{"compound": "HgBr2", "space_group": "Pbcn", "method": "r2SCAN+rVV10", "magnetic moment [μB/atom]": 0.00}
{"compound": "dipotassium ditelluride (KTe)", "space_group": "P6_3/mmc", "method": "DFT (r2SCAN)", "magnetic moment [μB/atom]": 0.00}